First-principles data

r2SCAN gives a Zn atom (bonded to 5 O; 2.06 Å from the defect) at an O vacancy (charge +2; the missing O was bonded to 1 In and 3 Zn; nearest metals Zn at 1.9 Å, Zn at 2.1 Å, In at 2.5 Å, Zn at 2.6 Å and Zn at 3.1 Å) in amorphous 2:1:3 indium-gallium-zinc oxide (remark: not checked against measurements; a learned potential made the glass; without the cell's charged background, about 0.2 eV higher per unit of positive charge; with the core hole its sign may differ) a Zn 1s binding energy shift in the initial-state approximation, relative to the Zn mean in the pristine film of -0.25 eV and a ΔEB(Zn 1s, initial state) with respect to the same site in the defect-free cell of 0.29 eV. r2SCAN predicts that a Zn atom (bonded to 4 O; 3.25 Å from the defect) at an O vacancy holding two H (charge 0; as two H on metals; the missing O was bonded to 1 In and 3 Zn; nearest metals In at 2.0 Å, Zn at 2.1 Å, Zn at 2.1 Å, Zn at 2.3 Å and In at 3.3 Å) in amorphous In-Zn oxide (In:Zn = 1:3) (remark: not checked against measurements; a learned potential made the glass; with the core hole its sign may differ) has a Zn 1s binding energy shift in the initial-state approximation, relative to the Zn mean in the pristine film of -0.10 eV and a ΔEB(Zn 1s, initial state) with respect to the same site in the defect-free cell of 0.13 eV. r2SCAN predicts that a Zn atom (bonded to 4 O; 3.78 Å from the defect) at interstitial H (charge +1; as a hydroxyl; nearest metals Zn at 2.2 Å, Zn at 2.3 Å, Zn at 2.5 Å, Zn at 2.8 Å and Zn at 2.9 Å) in indium zinc oxide (amorphous, 1 In per 5 Zn) (remark: not checked against measurements; a learned potential made the glass; without the cell's charged background, about 0.2 eV higher per unit of positive charge; with the core hole its sign may differ) has a Zn 1s binding energy shift in the initial-state approximation, relative to the Zn mean in the pristine film of -0.26 eV and a ΔEB(Zn 1s, initial state) with respect to the same site in the defect-free cell of 0.08 eV. r2SCAN gives a Zn atom (with a share of the trapped electrons; neighbours O at 1.94, 1.99 and 1.99 Å; nearest metal In at 2.58 Å; 2.2 Å from the defect) at an O vacancy with one H 2.7 Å away (charge -1; as H on metal; the missing O was bonded to 1 In and 3 Zn; the metals nearest to the vacant site are In at 1.4 Å, Zn at 2.2 Å, Zn at 2.4 Å, Zn at 3.0 Å and In at 3.2 Å) in InGaZnO4 in the amorphous state (remark: not checked against measurements; a learned potential made the glass; metals trap two of the electrons, and in HSE06 such forms are almost never as stable as charge +1; includes a lasting rearrangement of the glass; without the cell's charged background, about 0.2 eV higher per unit of positive charge; with the core hole its sign may differ) a Zn 1s binding energy shift in the initial-state approximation, relative to the Zn mean in the pristine film of 0.20 eV and a ΔEB(Zn 1s, initial state) with respect to the same site in the defect-free cell of 0.09 eV. r2SCAN predicts that a Zn atom (bonded to 4 O; 3.09 Å from the defect) at an O vacancy (charge +2; the missing O was bonded to 2 Ga and 1 Zn; nearest metals Ga at 2.0 Å, Zn at 2.5 Å, Zn at 3.1 Å, Ga at 3.2 Å and Zn at 3.4 Å) in amorphous 1:3:6 indium-gallium-zinc oxide (remark: not checked against measurements; a learned potential made the glass; includes a lasting rearrangement of the glass; without the cell's charged background, about 0.2 eV higher per unit of positive charge; with the core hole its sign may differ) has a Zn 1s binding energy shift in the initial-state approximation, relative to the Zn mean in the pristine film of -0.03 eV and a ΔEB(Zn 1s, initial state) with respect to the same site in the defect-free cell of 0.02 eV. r2SCAN gives a Zn atom (bonded to 4 O; 3.99 Å from the defect) at an O vacancy holding two H (charge +2; as one H on metal and a hydroxyl; the missing O was bonded to 2 In and 1 Zn; nearest metals Zn at 1.9 Å, In at 2.0 Å, In at 2.0 Å, In at 3.2 Å and Zn at 3.9 Å) in amorphous In-Zn oxide (In:Zn = 1:2) (remark: not checked against measurements; a learned potential made the glass; without the cell's charged background, about 0.2 eV higher per unit of positive charge; with the core hole its sign may differ) a Zn 1s binding energy shift in the initial-state approximation, relative to the Zn mean in the pristine film of 0.52 eV and a ΔEB(Zn 1s, initial state) with respect to the same site in the defect-free cell of 0.39 eV. r2SCAN predicts that a Zn atom (bonded to 4 O; 3.48 Å from the defect) at an O vacancy with one H 3.9 Å away (charge -1; as H on metal; the missing O was bonded to 4 Zn; the metals nearest to the vacant site are Zn at 1.6 Å, Zn at 1.8 Å, Zn at 1.9 Å, Zn at 2.1 Å and Zn at 2.9 Å) in gallium zinc oxide (amorphous, 1 Ga per 2 Zn) (remark: not checked against measurements; a learned potential made the glass; it may ionize in a larger cell; metals trap two of the electrons, and in HSE06 such forms are almost never as stable as charge +1; without the cell's charged background, about 0.2 eV higher per unit of positive charge; with the core hole its sign may differ) has a Zn 1s binding energy shift in the initial-state approximation, relative to the Zn mean in the pristine film of 0.14 eV and a ΔEB(Zn 1s, initial state) with respect to the same site in the defect-free cell of -0.04 eV. r2SCAN predicts that a Zn atom (bonded to 4 O; 3.74 Å from the defect) at an O vacancy (charge 0; the missing O was bonded to 4 Zn; nearest metals Zn at 1.5 Å, Zn at 1.6 Å, Zn at 1.7 Å, Zn at 2.9 Å and Zn at 3.2 Å) in amorphous 5:1:6 indium-gallium-zinc oxide (remark: not checked against measurements; a learned potential made the glass; with the core hole its sign may differ) has a Zn 1s binding energy shift in the initial-state approximation, relative to the Zn mean in the pristine film of 0.21 eV and a ΔEB(Zn 1s, initial state) with respect to the same site in the defect-free cell of 0.01 eV. r2SCAN predicts that a Zn atom (with a share of the trapped electrons; neighbours O at 1.98, 2.04 and 2.09 Å; nearest metal Ga at 2.35 Å; 1.25 Å from the defect) at an O vacancy with one H 4.1 Å away (charge -1; as H on metal; the missing O was bonded to 2 Ga and 1 Zn; the metals nearest to the vacant site are Zn at 1.3 Å, Ga at 1.4 Å, Ga at 2.5 Å, Ga at 3.3 Å and Ga at 3.7 Å) in amorphous Ga-Zn oxide (Ga:Zn = 2:1) (remark: not checked against measurements; a learned potential made the glass; metals trap two of the electrons; includes a lasting rearrangement of the glass; without the cell's charged background, about 0.2 eV higher per unit of positive charge; with the core hole its sign may differ) has a Zn 1s binding energy shift in the initial-state approximation, relative to the Zn mean in the pristine film of -0.03 eV and a ΔEB(Zn 1s, initial state) with respect to the same site in the defect-free cell of 0.12 eV. r2SCAN gives a Zn atom (bonded to 4 O; 3.32 Å from the defect) at interstitial H (charge -1; as H on metal; nearest metals Zn at 1.6 Å, Zn at 1.8 Å, Ga at 3.1 Å, Ga at 3.1 Å and Zn at 3.3 Å) in amorphous Ga-Zn oxide (Ga:Zn = 1:1) (remark: not checked against measurements; a learned potential made the glass; usually not the lowest form at this charge; without the cell's charged background, about 0.2 eV higher per unit of positive charge; with the core hole its sign may differ) a Zn 1s binding energy shift in the initial-state approximation, relative to the Zn mean in the pristine film of 0.19 eV and a ΔEB(Zn 1s, initial state) with respect to the same site in the defect-free cell of -0.26 eV. r2SCAN predicts that a Zn atom (bonded to 4 O; to 5 O without the defect; 3.26 Å from the defect) at interstitial H (charge +1; as a hydroxyl; nearest metals Ga at 2.3 Å, Ga at 2.4 Å, Zn at 2.5 Å, Zn at 2.6 Å and Ga at 3.1 Å) in amorphous 1:4:1 indium-gallium-zinc oxide (remark: not checked against measurements; a learned potential made the glass; without the cell's charged background, about 0.2 eV higher per unit of positive charge; with the core hole its sign may differ) has a Zn 1s binding energy shift in the initial-state approximation, relative to the Zn mean in the pristine film of 0.33 eV and a ΔEB(Zn 1s, initial state) with respect to the same site in the defect-free cell of 0.31 eV.